With RPBE, we obtain for N at a vacancy of Cu near Cu on Al's site in monoclinic CuAl in C2/m (replacing one 4i Al atom whose nearest neighbor is Cu at 2.50 Å, cell with β = 125°) (remark: not checked against measurements) a formation energy relative to that of interstitial N next to a vacancy of Al, vacancy on the 4i Al site whose nearest neighbor is Cu at 2.50 Å of -0.93 eV.